GaBAs<sub>2</sub> (P-4m2, No. 115) was studied in PBEsol+SOC, where its calculated smallest direct gap equals 0.512 eV.
NiMn (P4/mmm, No. 123) (+1.5% uniaxial strain along [001]) was studied in r2SCAN, where its net magnetic moment equals 0.00 μB/atom.
Within PBE, a sheet of NbSe2 is found to have a lattice constant a of 3.473 Å, a mean distance to the nearest neighbour of 2.615 Å and a height between the outermost atoms of 3.357 Å.
Within PBE, ZrHf<sub>3</sub>Si<sub>4</sub> (Pm, No. 6) (+1.2% biaxial strain in the (001) plane) is found to have a longest distance from Zr to its first shell of neighbours of 2.907 Å and a strain normal to the (001) plane of -0.953 %.